DFT results

According to HSE, a magnesium–silicon defect pair (MgIn–SiIn) in cubic In$_{2}$O$_{3}$ (charge +1, spin 1/2, on the In site with 6 O at a mean 2.18 Å and the In site with 6 O at a mean 2.19 Å, about C1 symmetry) (remark: a lower, rearranged state exists) has a total spin population on the In atoms of -0.02 electrons, a total spin population on the Mg atoms of 0.00 electrons, a total spin population on the O atoms of 1.03 electrons and a total spin population on the Si atoms of -0.01 electrons.